YFeScCrN₄ [#12]
functional: DFT (r2SCAN)
enthalpy of formation: -1.25 eV/atom

BiVO₄ [#11]
functional: DFT (r2SCAN)
enthalpy of formation: -2.04 eV/atom

FeNiSbAs [#11]
functional: DFT (r2SCAN)
enthalpy of formation: -0.12 eV/atom

CuMnVSe₄ [#6]
functional: r²SCAN+rVV10
enthalpy of formation: -0.65 eV/atom

RuVO₅ [#85]
functional: r²SCAN+rVV10
enthalpy of formation: -1.75 eV/atom

Sr₃ScInSb₄ [#9]
functional: DFT (r2SCAN)
enthalpy of formation: -1.03 eV/atom

Ru₆Si [#11]
functional: DFT (r2SCAN)
enthalpy of formation: -0.15 eV/atom

BaCaBe₄P₄ [#65]
functional: DFT (r2SCAN)
enthalpy of formation: -0.81 eV/atom

MnCr₂O₆ [#136]
functional: r²SCAN+U
enthalpy of formation: -1.98 eV/atom

RuWO₄ [#30]
functional: DFT (r2SCAN)
enthalpy of formation: -1.77 eV/atom

HgSb₂S [#160]
functional: rev-vdW-DF2
enthalpy of formation: 0.02 eV/atom

LaCuZrN2 [P4/nmm]
functional: DFT (r2SCAN)
enthalpy of formation: -1.30 eV/atom

Ni₂MnGeO₆ [#146]
functional: r²SCAN+U
enthalpy of formation: -1.59 eV/atom

Ca₂Fe₃RuGe₄ [#1]
functional: DFT (r2SCAN)
enthalpy of formation: -0.37 eV/atom

Hf₂TiO₅ [#14]
functional: r²SCAN+U
enthalpy of formation: -3.52 eV/atom

La₃MoO₆ [#12]
functional: DFT (r2SCAN)
enthalpy of formation: -3.24 eV/atom

TbInSb₂ [#156]
functional: r²SCAN+rVV10
enthalpy of formation: -0.57 eV/atom

ZnHfN [#7]
functional: DFT (r2SCAN)
enthalpy of formation: -1.22 eV/atom

Pd₂CoSb [#225]
functional: DFT (PBEsol)
enthalpy of formation: -0.07 eV/atom

Ti2MnIn [P4/mmm]
functional: DFT (r2SCAN)
enthalpy of formation: -0.20 eV/atom

CaAlC₂ [#2]
functional: r²SCAN+rVV10
enthalpy of formation: -0.17 eV/atom

ZrSnGe₂ [#194]
functional: DFT (r2SCAN)
enthalpy of formation: -0.17 eV/atom

Hf6Ge [P1]
functional: DFT (r2SCAN)
enthalpy of formation: -0.25 eV/atom

Al2Nb8V5Te24 [R-3m]
functional: r²SCAN+rVV10
enthalpy of formation: -0.53 eV/atom

BiSbF [#12]
functional: r²SCAN+rVV10
enthalpy of formation: -1.15 eV/atom

Ru₂CuSn [#225]
functional: DFT (r2SCAN)
enthalpy of formation: 0.14 eV/atom

InAlHfO₅ [#2]
functional: r²SCAN+rVV10
enthalpy of formation: -2.99 eV/atom

Cu₄AlP₂ [#38]
functional: r²SCAN+rVV10
enthalpy of formation: -0.24 eV/atom

P₂S₅ [#5]
functional: rVV10
enthalpy of formation: -0.12 eV/atom
observed: P4S10 (P-1): formation enthalpy = -309 kJ/mol (298 K)

BaCrHfO₆ [#2]
functional: DFT (r2SCAN)
enthalpy of formation: -2.93 eV/atom

LaAg₅In₂ [#12]
functional: DFT (r2SCAN)
enthalpy of formation: -0.24 eV/atom

TaCO₄ [#166]
functional: r²SCAN+rVV10
enthalpy of formation: -2.27 eV/atom